Calculated properties

| crystal | space group | case | theory | remark | result |
|---|---|---|---|---|---|
| monoclinic Ca3In6Bi2Sb | C2/m, No. 12 | - | PBEsol | doubtful: the k-mesh, or the interpolation on it, may be too coarse | highest zone-centre vibration of the computed cell 179.9 cm⁻¹ |
| trigonal In4P2AsSb | P3m1, No. 156 | - | HSE06 | - | volume 29 Å³/atom |
| trigonal MgIr2Sn2 | P-3m1, No. 164 | -1.5% biaxial strain in the (11-20) plane | HISS+SOC | - | density of states within about 0.2 eV of the Fermi level 0.324 states/eV per atom; energy relative to the unstrained cell 8.046 meV/atom; mean in-plane stress, positive in tension -4.801 GPa |
| ZrSn3O8 | I-42m | - | r2SCAN | - | mean electronic relative permittivity 4.745; long-wavelength refractive index (mean over directions) 2.178; birefringence (extraordinary less ordinary index) -0.072 |
| cubic RbK2P | Fm-3m, No. 225 | - | PBEsol | - | lowest optical phonon at the zone centre (negative if imaginary) 72.77 cm⁻¹; birefringence (extraordinary less ordinary index) 0.000 |
| orthorhombic MgZn2Te3 | Cmc2_1, No. 36 | - | r2SCANh | doubtful: it includes the strain energy of another functional's geometry | energy of mixing from ZnTe and MgTe in the P63mc structure 9.497 meV/atom |
| rhombohedral SrMg2As2O8 | R-3, No. 148 | - | AK13 | - | calculated band gap 5.1 eV |
| monoclinic CuAg2C3N3S3 | Cm, No. 8 | +1.2% biaxial strain in the (001) plane | PET-OMAD-S (machine-learned potential) | - | volume 20 Å³/atom |